Computed values

Within revPBE, substitutional Nb on the Hf site (NbHf) in D023 hafnium trialuminide (12.5% Nb doping) is found to have a DOS within ~0.4 eV of E_F of 0.293 states/eV per atom.
Within PBE+D3(BJ), neutral antisite Re on the Mo sublattice (ReMo) (site 1 of 2) in WMo₂ReSe₈ (Pmm2) (24 atoms/cell) is found to have a mean outward displacement of first-shell atoms from the defect site of -0.004 Å and a displacement d_max of the most displaced host atom of 0.021 Å.
A 2D form of Ga₈Se₅S₃ (Cm) (number of layers: 1) was studied in HSE06@PBE (remark: doubtful), where its electron affinity equals 3.48 eV.
Ag₅PdSn₂ (Pmm2) was studied in r2SCAN, where its V/N equals 18.3 Å3/atom.
A (111)-oriented slab of PdCd₃ (~7 Å thick, outermost Cd replaced by Ag) was studied in WC, where its electron work function equals 4.66 eV.
Within PBEsol+D3, a 2D form of ZnPS₃ (C2/m) (number of layers: 1) is found to have a hole effective mass (harmonic mean over directions) of 0.477 mₑ.
Bi₂SbAsSe₃Te₃ (Pm) was studied in PET-OMat-S+D3(BJ) (machine-learned potential), where its enthalpy of formation equals -0.23 eV per atom.
Within PBE, SiGeS₄O₁₂ (P1̄) is found to have a mixing enthalpy with respect to P21/c GeS₂O₆ and P21/c SiS₂O₆ of 1.548 meV atom⁻¹.